crystal, symmetry, method, remark, highest Γ-point phonon frequency [cm⁻¹]
Mg2Pb2Se3Te, Cm, DFT (r2SCAN), without LO-TO splitting, 238